Relaxed structures from a DFT study of interstitial H near the interface of orthorhombic HfO2(100) on amorphous SiO2

They can include metastable forms and reference structures, such as a clean host or a free molecule. Learned potentials proposed many of the starting structures, and made any amorphous part.

A periodic cell (HHf100O348Si74, net moment 1 μB), relaxed in HSE06:
523
Lattice="11.312 11.2991 0 -11.2096 11.2991 0 0 0 25.829" pbc="T T T"
O -1.622 7.975 0.02
O -0.101 10.231 0.029
O -1.552 19.274 0.019
O -4.5 12.395 0.145
O 6.77 12.37 0.141
O 2.948 17.317 0.13
O -0.032 21.514 0.059
O 2.858 6.006 0.165
O -6.296 7.643 0.232
O 4.92 7.645 0.212
O 7.232 8.836 0.248
O 0.326 6.76 0.335
O -4.005 8.858 0.297
O -1.938 13.214 0.277
O 9.326 13.205 0.293
O 0.421 18.081 0.306
O -8.798 10.922 0.379
O 2.441 10.921 0.376
O -6.348 15.45 0.426
O 4.931 15.451 0.418
Hf 1.079 4.948 0.945
Hf -8.804 13.138 0.931
Hf 2.447 13.139 0.947
Hf -2.122 15.425 0.947
Hf -2.192 4.112 0.955
Hf 1.163 16.279 0.968
Hf -7.696 9.292 1.074
Hf 3.539 9.295 1.081
Hf -0.01 8.581 1.184
Hf 0.046 19.866 1.209
Hf 4.614 5.88 1.284
Hf -4.454 10.704 1.253
Hf 6.806 10.678 1.251
Hf 5.932 14.09 1.347
Hf 4.673 17.172 1.29
Hf -3.063 7.381 1.421
Hf -0.791 11.916 1.429
Hf 10.475 11.907 1.433
Hf -5.328 14.101 1.356
Hf -3.015 18.679 1.394
O 8.757 10.706 1.748
O -0.4 3.697 1.845
O -2.507 10.719 1.756
O -6.986 12.904 1.779
O 4.272 12.91 1.786
O -0.334 15.012 1.846
O -4.706 6.192 1.89
O 1.848 8.43 1.897
O -4.658 17.488 1.87
O 1.921 19.735 1.883
O 0.945 1.095 2.446
O 2.014 3.398 2.418
O -5.941 10.055 2.393
O 5.309 10.059 2.39
O 0.989 12.393 2.446
O -3.534 14.628 2.416
O 7.713 14.624 2.42
O 2.065 14.686 2.442
O -2.405 5.59 2.583
O -7.102 7.874 2.644
O -1.364 7.906 2.558
O 4.147 7.885 2.638
O -2.355 16.896 2.569
O 3.23 16.864 2.629
O -1.332 19.207 2.559
O 3.225 5.57 2.666
O -0.269 10.196 2.665
O -4.748 12.322 2.719
O 6.513 12.314 2.716
O -0.217 21.492 2.68
O 0.726 6.111 2.948
O 0.764 17.444 2.935
O -3.773 8.632 3.006
O 7.473 8.649 2.973
O -8.24 10.686 3.025
O 3.015 10.688 3.014
O -5.912 15.293 3.035
O 5.335 15.316 3.021
O -1.494 1.623 3.11
O -1.442 12.932 3.104
Hf 0.263 2.839 3.604
Hf -4.23 5.099 3.645
Hf 2.414 7.295 3.607
Hf -6.619 11.813 3.595
Hf 4.643 11.813 3.593
Hf 0.311 14.139 3.607
Hf -4.177 16.396 3.637
Hf 2.471 18.603 3.606
Hf -2.019 9.661 3.711
Hf 9.235 9.661 3.708
Hf 3.423 4.058 4.01
Hf -0.99 6.276 4.014
Hf -5.624 8.56 3.961
Hf 5.631 8.559 3.953
Hf -9.998 10.839 3.975
Hf 1.26 10.836 3.972
Hf -3.289 13.111 4.013
Hf 7.97 13.108 4.014
Hf 3.469 15.36 4.004
Hf -0.947 17.582 4.015
O -0.956 4.221 4.521
O -5.456 6.503 4.485
O 5.807 6.504 4.474
O 1.251 8.754 4.501
O -3.188 11.062 4.526
O 8.069 11.061 4.526
O -7.723 13.265 4.459
O 3.543 13.27 4.46
O -0.902 15.529 4.519
O 1.303 20.052 4.498
O 0.511 1.287 5.015
O -1.727 8.077 5.048
O -6.211 10.321 5.01
O 5.048 10.319 5.008
O 0.565 12.585 5.014
O -3.932 14.86 5.049
O 7.323 14.857 5.049
O -1.679 19.377 5.047
O 2.741 5.805 5.112
O 2.795 17.106 5.098
O 1.673 3.537 5.207
O -2.823 5.807 5.203
O -7.333 8.055 5.242
O 3.929 8.052 5.236
O -0.584 10.341 5.245
O 1.724 14.838 5.213
O -2.773 17.108 5.197
O -0.535 21.639 5.249
O -5.049 12.598 5.305
O 6.208 12.597 5.304
O 0.175 6.514 5.723
O -4.339 8.797 5.682
O 6.925 8.796 5.671
O -8.805 11.049 5.716
O 2.46 11.05 5.708
O -2.077 13.326 5.749
O -6.552 15.551 5.714
O 4.705 15.553 5.715
O 0.227 17.815 5.72
O 9.177 13.323 5.752
Hf -2.194 4.071 6.28
Hf 4.554 6.323 6.26
Hf 0.073 8.599 6.253
Hf -4.436 10.854 6.265
Hf 6.823 10.854 6.263
Hf -8.918 13.093 6.263
Hf 2.347 13.094 6.26
Hf -2.14 15.373 6.278
Hf 4.604 17.622 6.265
Hf 0.124 19.9 6.254
Hf 1.357 5.113 6.646
Hf -3.177 7.4 6.583
Hf -7.626 9.642 6.602
Hf 3.635 9.64 6.596
Hf -0.888 11.93 6.598
Hf 10.369 11.928 6.599
Hf -5.375 14.168 6.649
Hf 1.407 16.414 6.647
Hf -3.127 18.7 6.581
Hf 5.881 14.17 6.65
O -4.867 6.212 7.11
O 1.913 8.522 7.125
O -4.812 17.505 7.104
O 1.96 19.826 7.131
O -0.367 3.962 7.163
O -2.62 10.792 7.16
O 8.636 10.79 7.162
O -7.1 13.04 7.179
O 4.161 13.039 7.18
O -0.313 15.262 7.165
O 0.825 1.137 7.582
O -1.399 7.932 7.626
O -5.872 10.208 7.631
O 5.39 10.205 7.631
O 0.881 12.436 7.581
O -1.349 19.232 7.627
O 3.144 5.641 7.674
O -3.601 14.727 7.699
O 7.654 14.729 7.703
O 3.19 16.946 7.675
O -2.52 5.667 7.817
O -7.002 7.948 7.844
O 4.262 7.944 7.833
O -0.262 10.176 7.797
O -2.463 16.965 7.813
O -0.216 21.475 7.801
O 1.98 3.378 7.907
O -4.714 12.457 7.942
O 6.545 12.456 7.943
O 2.033 14.682 7.916
O 0.766 6.241 8.335
O -3.761 8.532 8.324
O 7.498 8.531 8.32
O 0.817 17.541 8.338
O -1.526 1.741 8.414
O -8.196 10.779 8.365
O 3.067 10.78 8.357
O -1.467 13.04 8.413
O -5.969 15.238 8.413
O 5.286 15.244 8.415
Hf 0.178 2.87 8.923
Hf -4.345 5.199 8.891
Hf 2.497 7.398 8.852
Hf -2.069 9.7 8.856
Hf 9.189 9.701 8.857
Hf -6.49 11.937 8.931
Hf 4.77 11.939 8.931
Hf 0.236 14.17 8.927
Hf -4.286 16.492 8.886
Hf 2.546 18.701 8.864
Hf -10.045 10.78 9.137
Hf 1.221 10.786 9.132
Hf -1.093 6.393 9.163
Hf -1.039 17.695 9.166
Hf 3.415 4.012 9.326
Hf -5.58 8.669 9.274
Hf 5.679 8.669 9.269
Hf -3.308 13.213 9.325
Hf 7.946 13.218 9.329
Hf 3.463 15.324 9.338
O 1.215 8.735 9.64
O 1.255 20.029 9.65
O -5.587 6.578 9.679
O 5.68 6.574 9.67
O -0.987 4.329 9.812
O -0.927 15.629 9.816
O -3.024 11.214 9.933
O 8.236 11.217 9.941
O -7.699 13.244 9.973
O 3.567 13.252 9.969
O 0.621 1.217 10.093
O 0.68 12.519 10.094
O 2.724 5.807 10.229
O -1.696 8.136 10.212
O -6.105 10.435 10.216
O 5.139 10.431 10.221
O 2.772 17.117 10.241
O -1.652 19.435 10.213
O -0.593 10.341 10.331
O -0.55 21.639 10.335
O -2.881 5.952 10.377
O -3.93 14.997 10.386
O 7.32 15.004 10.389
O -2.829 17.245 10.369
O -7.391 8.173 10.524
O 3.871 8.161 10.503
O 1.597 3.524 10.593
O -5.048 12.751 10.591
O 6.205 12.753 10.589
O 1.655 14.83 10.616
O -4.283 8.918 10.943
O 6.968 8.92 10.94
O 0.003 6.54 10.991
O -6.571 15.582 11.027
O 4.683 15.595 11.038
O 0.048 17.84 11.003
O -2.162 2.202 11.132
O -9.019 10.81 11.104
O 2.267 10.819 11.1
O -2.093 13.498 11.129
Hf 4.446 6.372 11.407
Hf 0.126 8.631 11.407
Hf 4.495 17.686 11.428
Hf 0.163 19.935 11.421
Hf -2.256 4.262 11.474
Hf -9.059 12.849 11.491
Hf 2.221 12.852 11.494
Hf -2.195 15.555 11.47
Hf -4.542 10.921 11.631
Hf 6.7 10.93 11.634
Hf -1.244 11.714 11.653
Hf 9.986 11.709 11.654
Hf 1.229 5.246 11.815
Hf -3.056 7.535 11.824
Hf 1.279 16.559 11.846
Hf -3.013 18.828 11.812
O -4.898 6.339 12.143
Hf -5.314 14.333 12.076
Hf 5.946 14.35 12.086
O -4.85 17.623 12.133
O 1.818 8.198 12.265
Hf -7.942 9.471 12.298
Hf 3.341 9.456 12.271
O 1.851 19.511 12.288
O -0.448 3.976 12.482
O -0.391 15.278 12.509
O 0.262 1.474 12.608
O -2.811 11.047 12.55
O 8.422 11.05 12.563
O 0.35 12.786 12.598
O 3.015 5.767 12.798
O 3.047 17.115 12.813
O -1.388 8.166 12.856
O -0.276 10.287 12.899
O -7.745 12.288 12.917
O 3.513 12.328 12.948
O -1.354 19.451 12.861
O -0.276 21.582 12.906
O -2.492 5.788 12.969
O -6.097 10.34 13.025
O 5.154 10.365 13.037
O -2.452 17.081 12.95
O 4.603 7.706 13.129
O -5.13 12.549 13.091
O 6.126 12.568 13.091
O 1.882 3.252 13.229
O -6.654 7.709 13.161
O -3.751 15.081 13.197
O 7.518 15.09 13.2
O 1.953 14.589 13.274
Si 0.262 2.867 13.403
Si 0.345 14.17 13.411
Si 6.082 7.19 13.543
O -3.983 8.242 13.527
O 7.265 8.233 13.516
O -6.679 14.693 13.548
Si -5.169 7.199 13.558
O 4.602 14.746 13.563
O 0.805 5.828 13.73
Si -6.43 11.789 13.728
Si 4.83 11.816 13.748
O 0.85 17.145 13.767
Si -0.928 9.261 13.984
Si -0.93 20.556 13.995
Si -3.446 5.134 14.131
O 2.727 9.825 14.145
Si -3.405 16.431 14.113
O -8.562 9.859 14.165
Si 3.156 3.468 14.339
Si 2.282 6.089 14.275
Si 2.324 17.445 14.308
Si 3.235 14.84 14.373
O -4.78 5.983 14.599
O -4.746 17.274 14.587
O 0.33 8.686 14.801
O 0.341 20.033 14.824
O -0.298 2.734 14.864
O -0.213 13.957 14.862
O 2.862 4.838 15.139
Si 1.905 8.884 15.144
O -2.049 9.626 15.089
O 9.135 9.575 15.094
O 2.557 7.395 15.155
O 2.963 16.22 15.158
O 2.56 18.759 15.196
Si 1.908 20.249 15.184
O -6.471 11.917 15.355
O 4.822 11.971 15.374
O -8.378 13.596 15.414
O -2.512 16.285 15.446
O -2.569 4.96 15.476
O 2.973 13.701 15.491
O 0.397 0.422 15.98
O 0.462 11.585 15.977
Si -0.182 13.04 16.189
Si -0.17 1.908 16.254
Si -7.15 13.056 16.311
Si 4.222 13.147 16.347
O -1.891 7.367 16.427
O -6.211 14.381 16.472
O 5.245 14.416 16.507
O -1.729 18.654 16.454
Si -2.069 8.971 16.583
O -1.731 12.811 16.587
Si -2.057 20.242 16.602
O -0.249 5.278 16.703
Si -1.786 5.776 16.652
O 1.838 9.484 16.666
O -9.505 9.602 16.688
Si -1.836 17.065 16.706
O -1.641 1.7 16.827
Si 0.615 10.431 17.129
O -0.446 16.313 17.069
Si 0.565 21.85 17.123
O 0.69 2.844 17.247
O -3.766 14.329 17.22
O 0.581 13.915 17.309
O -0.829 21.019 17.337
O 7.729 9.121 17.413
O -3.477 9.251 17.376
O -0.797 9.636 17.361
O 7.634 14.28 17.486
Si 0.811 4.425 17.591
Si -5.227 14.807 17.674
O -7.575 12.622 17.819
Si -2.576 13.437 17.807
Si 6.176 14.867 17.751
O 3.777 12.732 17.856
O -4.988 5.158 18.055
O -2.391 5.41 18.111
Si 8.757 13.324 18.102
Si -0.193 15.089 18.112
O -5.2 16.376 18.065
O -2.661 16.841 18.058
O 0.97 11.229 18.493
O -10.539 11.421 18.482
O 8.103 11.951 18.646
O -3.244 12.247 18.656
O -1.56 14.38 18.654
Si -4.098 8.885 18.85
Si -3.74 5.763 18.932
Si 6.971 8.848 18.851
Si -3.978 17.039 18.926
O -5.69 13.976 18.978
O -3.729 7.35 19.125
O 5.362 9.063 19.135
O 5.592 14.136 19.061
O 0.396 4.523 19.19
O 7.117 7.298 19.192
O -5.702 8.953 19.177
Si -6.993 13.079 19.282
Si 4.319 13.19 19.331
O -1.762 2.618 19.368
H -1.185 3.387 19.353
O 0.685 15.558 19.357
O 1.312 18.127 19.628
O 1.247 6.955 19.698
O -3.393 9.904 19.893
Si -2.785 11.394 19.942
O 0.862 20.672 19.878
O 7.702 9.748 19.969
Si 0.331 10.966 19.952
Si 8.451 11.171 20.016
O -1.199 11.378 19.962
Si 0.36 22.184 19.951
O -6.538 11.775 20.092
O 4.789 11.883 20.126
O 0.448 9.389 20.166
O 10.004 10.89 20.197
Si 1.05 5.472 20.319
O -7.956 13.898 20.315
O -3.742 5.094 20.395
O -8.068 8.494 20.389
O 3.011 8.798 20.419
O 3.359 13.981 20.386
O -3.829 16.309 20.352
Si 1.203 16.686 20.356
Si 1.668 19.455 20.485
Si 1.495 8.273 20.605
Si -6.482 8.68 20.591
Si 4.624 8.815 20.578
O 2.5 4.996 20.796
O 2.68 16.39 20.906
O -10.286 11.735 21.132
O 1.042 11.805 21.115
O -6.229 15.668 21.12
O 5.152 15.699 21.208
Si 3.485 3.863 21.339
O -5.891 7.38 21.347
O 5.1 7.453 21.317
O 7.99 12.054 21.263
O -3.251 12.173 21.252
Si 3.644 15.225 21.421
O 0.119 5.538 21.639
Si -4.726 15.898 21.625
O -6.203 9.856 21.673
O 5.043 9.934 21.675
Si -6.556 11.417 21.676
Si 4.738 11.506 21.703
Si 6.679 15.906 21.65
O 0.24 16.805 21.655
O 1.073 19.252 21.986
O 1.055 7.929 22.125
O 7.311 14.513 22.141
O -4.106 14.539 22.211
O -7.987 11.675 22.316
O 3.31 11.768 22.345
Si 7.3 12.931 22.386
Si -4.027 12.951 22.395
Si -9.552 11.926 22.537
Si 1.742 12.001 22.539
O -5.502 12.311 22.508
O 5.792 12.379 22.556
Si 0.42 6.608 22.828
Si 5.406 7.02 22.847
O -4.79 17.056 22.757
Si 0.514 17.943 22.781
O 3.306 3.654 22.943
O -4.684 5.703 22.851
Si -5.699 6.97 22.901
O 3.442 14.986 23.017
O 1.367 2.1 23.136
O 1.449 13.47 23.147
O 4.041 6.686 23.627
O 1.232 10.913 23.64
O 4.204 17.983 23.625
O -0.936 6.755 23.678
O 6.138 8.198 23.712
O -10.038 10.854 23.66
O -0.829 18.077 23.663
O -5.008 8.175 23.76
O -3.162 12.734 23.75
O 8.15 12.718 23.753
O 1.71 17.579 23.784
O 1.58 6.183 23.851
Si 2.487 2.837 24.088
Si 2.578 14.167 24.121
Si 2.787 6.943 24.647
Si 2.924 18.264 24.617
O -7.897 13.049 24.925
O 3.366 13.047 24.952
O 2.766 19.787 25.128
O 2.619 8.467 25.152
Si -5.36 8.67 25.238
Si 5.855 8.67 25.212
Si -10.11 11.055 25.241
Si 1.141 11.077 25.226
Si -3.312 13.241 25.247
Si 7.961 13.217 25.249
Si -1.042 17.739 25.248
Si -1.13 6.428 25.266
O 1.857 3.568 25.454
O -0.639 4.781 25.508
O 1.939 14.885 25.489
O -0.553 16.099 25.514
O -6.037 10.096 25.602
O 5.192 10.093 25.608
O -3.794 14.736 25.619
O 7.467 14.712 25.614
O 0.589 1.222 25.755
O -2.669 5.887 25.82
O 0.635 12.539 25.756
O -2.593 17.191 25.794
